Simulation summary

Compound & Symmetry & Case & Theory & Result & measured \\
\hline
MgZn5S6 & No. 8 & - & PBE & lattice constant a 14.36 Å; lattice constant b 3.877 Å; lattice constant c 9.244 Å; density 3.639 g/cm³; mean distance to the nearest neighbour 2.363 Å; β of the conventional cell 105.5 ° & - \\
LuScTa2O8 & No. 3 & [001] axis strained uniaxially by +1.5% & PBE & lattice constant a 4.906 Å; lattice constant b 5.776 Å; lattice constant c 5.294 Å; density 7.865 g/cm³; mean distance to the nearest neighbour 1.983 Å; shortest distance from Lu to its first shell of neighbours 2.189 Å & - \\
ordered Mg2Si0.5Ge0.5 & No. 123 & - & PBEsol & lattice constant a 4.489 Å; lattice constant c 6.328 Å; density 2.578 g/cm³; mean distance to the nearest neighbour 2.744 Å & - \\
MoSnS2Te2 & P-6m2 & at 6 GPa & rev-vdW-DF2 & lattice constant a 3.502 Å; lattice constant c 12.04 Å; density 6.932 g/cm³; mean distance to the nearest neighbour 2.653 Å; shortest distance from Mo to its first shell of neighbours 2.707 Å; longest distance from Mo to its first shell of neighbours 2.707 Å & - \\
TaSiC2 & Pm & - & r2SCAN & lattice constant a 5.666 Å; lattice constant b 3.209 Å; lattice constant c 13.49 Å; density 7.893 g/cm³; mean distance to the nearest neighbour 1.942 Å; β of the conventional cell 90.88 ° & - \\
Ti2Ru4RhAl3 & No. 99 & -0.75% isotropic strain within the (110) plane & PBEsol & lattice constant a 3.014 Å; lattice constant c 14.81 Å; density 8.440 g/cm³; mean distance to the nearest neighbour 2.566 Å; shortest distance from Rh to its first shell of neighbours 2.607 Å; longest distance from Rh to its first shell of neighbours 3.014 Å & - \\
TiWAl & No. 187 & - & PBEsol & lattice constant a 4.497 Å; lattice constant c 2.666 Å; density 9.202 g/cm³; mean distance to the nearest neighbour 2.619 Å & - \\
YScNb2O8 & P1 & -1.5% uniaxial strain along [010] & PBE & lattice constant a 5.171 Å; lattice constant b 5.073 Å; lattice constant c 5.387 Å; density 5.314 g/cm³; mean distance to the nearest neighbour 2.014 Å; shortest distance from Y to its first shell of neighbours 2.190 Å & - \\
ordered Y3Sc0.5In0.5N4 & No. 12 & - & LDA & lattice constant a 21.89 Å; lattice constant b 3.367 Å; lattice constant c 5.843 Å; density 6.236 g/cm³; mean distance to the nearest neighbour 2.349 Å; β of the conventional cell 95.40 ° & - \\
ordered Sn0.1Si0.9 & No. 119 & - & PBEsol & lattice constant a 3.914 Å; lattice constant c 27.79 Å; density 2.897 g/cm³; mean distance to the nearest neighbour 2.383 Å & - \\
lanthanum platinum bismuthide & No. 187 & under 2 GPa pressure & PBEsol & lattice constant a 4.653 Å; lattice constant c 4.026 Å; density 11.94 g/cm³; mean distance to the nearest neighbour 2.910 Å; mean distance from the La site to its 12 nearest neighbours 3.357 Å & - \\
Ca2EuNi6Zn9 & P6/mmm & - & PBE+U & lattice constant a 9.084 Å; lattice constant c 4.054 Å & - \\
AlB2-type TiB2 & P6/mmm & - & PBEsol & lattice constant a 3.019 Å; lattice constant c 3.186 Å; density 4.588 g/cm³; mean distance to the nearest neighbour 1.949 Å; shortest distance from Ti to its first shell of neighbours 2.361 Å; longest distance from Ti to its first shell of neighbours 2.361 Å & a = 3.029, c = 3.229 Å (AlB2 type), density = 4.52 g/cm³ (hexagonal, theoretical density) \\
MnPt2CoB2 & No. 8 & +3.6% isotropic strain within the (001) plane & PBEsol & lattice constant a 7.770 Å; lattice constant b 4.676 Å; lattice constant c 5.287 Å; density 13.32 g/cm³; mean distance to the nearest neighbour 2.150 Å; shortest distance from B to its first shell of neighbours 1.966 Å & - \\
ordered Ga0.5Al0.5N & No. 156 & -2% isotropic strain within the (0001) plane & PBE & lattice constant a 3.110 Å; lattice constant c 10.38 Å; density 4.767 g/cm³; mean distance to the nearest neighbour 1.909 Å; shortest distance from Al to its first shell of neighbours 1.896 Å; longest distance from Al to its first shell of neighbours 1.905 Å & - \\
Pb3ZrTi2O9 & No. 25 & - & PBE & lattice constant a 3.954 Å; lattice constant b 11.77 Å; lattice constant c 4.627 Å; density 7.345 g/cm³; mean distance to the nearest neighbour 2.024 Å & - \\
CsAu2I3 & Cmcm & - & PBE & lattice constant a 11.97 Å; lattice constant b 15.02 Å; lattice constant c 5.686 Å; density 5.898 g/cm³; mean distance to the nearest neighbour 3.031 Å & - \\
CoPtNi2Si4 & No. 6 & - & PBE & lattice constant a 5.236 Å; lattice constant b 3.382 Å; lattice constant c 5.826 Å; density 7.788 g/cm³; mean distance to the nearest neighbour 2.313 Å; β of the conventional cell 90.14 ° & - \\
Cs2PdAuF6 & No. 225 & - & PBE & lattice constant a 9.005 Å; density 6.214 g/cm³; mean distance to the nearest neighbour 2.362 Å & - \\
V2Ru3FeGa2 & No. 224 & - & PBE & lattice constant a 5.961 Å & - \\
CoSe & P63/mmc & at 2 GPa & PBEsol & lattice constant a 3.540 Å; lattice constant c 5.095 Å; density 8.283 g/cm³; mean distance to the nearest neighbour 2.408 Å & CoSe (NiAs type, P63/mmc) at ambient pressure: a = 3.63, c = 5.3 Å; CoSe (freboldite, P63/mmc) at ambient pressure: density = 7.56 g/cm³ (X-ray density) \\
ordered W0.75Mo0.25S2 & No. 44 & -2% isotropic strain within the (010) plane & PBE+D3(BJ) & lattice constant a 3.090 Å; lattice constant b 24.39 Å; lattice constant c 5.351 Å; density 7.444 g/cm³; mean distance to the nearest neighbour 2.393 Å; shortest distance from Mo to its first shell of neighbours 2.388 Å & - \\
ScVGe4 & No. 22 & -0.5% isotropic strain within the (010) plane & PBE & lattice constant a 5.072 Å; lattice constant b 8.743 Å; lattice constant c 8.884 Å; density 6.515 g/cm³; mean distance to the nearest neighbour 2.658 Å; shortest distance from V to its first shell of neighbours 2.662 Å & - \\
CoPt2RuSi4 & No. 6 & under 1.5 GPa pressure & r2SCAN & lattice constant a 5.420 Å; lattice constant b 3.305 Å; lattice constant c 6.118 Å; density 10.04 g/cm³; mean distance to the nearest neighbour 2.344 Å; shortest distance from Si to its first shell of neighbours 2.287 Å & - \\